Calculated properties

crystal	case	functional	remark	0 K thermochemical threshold energy [eV]
gas-phase dissociative ionization e⁻ + HfCl3(Me-amd) → HfCl2(Me-amd)⁺ + Cl + 2 e⁻	Me-amd: N,N'-dimethylacetamidinato	r²SCAN-D4//ωB97X-D3(BJ)	not checked against measurements	10.63
gas-phase DI process e⁻ + RuBr$_{2}$(CO)$_{2}$ → 2e⁻ + RuBr$_{2}$(CO)⁺ + CO	-	B2GP-PLYP-D3(BJ)//ωB97X-D3(BJ)	not checked against measurements; a ground state's spin is unsure	10.84
gas-phase ion-pair formation e⁻ + AlCl(OSiMe3) → Al(OSiMe3)⁺ + Cl⁻ + e⁻	-	ωB97M-V//ωB97X-D3(BJ)	not checked against measurements	7.89
the gas-phase dissociative ionization e⁻ + HfCp(NMe2)3 → HfCp(NMe2)2 + NMe2⁺ + 2 e⁻	-	r²SCAN-D4//ωB97X-D3(BJ)	not checked against measurements; a ground state's spin is unsure; the ion is taken intact, though it has a lower isomer	12.26